Calculated properties

## hafnium tin sulfide HfSnS4 (Imma, orthorhombic), (110) slab, 5.1 Å thick layer
GLLB-SC results
computed direct band gap: 2.581 eV

## ZnSiN2 (11-20) (P3m1, trigonal), 6.1 Å thick layer
HSE06@PBE results
computed direct band gap: 2.753 eV

## Al2InP2As (11-20) (P3m1, trigonal), 8.0 Å thick layer
HSE06@PBE results
computed direct band gap: 2.225 eV

## tin hafnium sulfide SnHfS3 (Pnma, orthorhombic)
HSE06@PBE results
computed direct band gap: 1.446 eV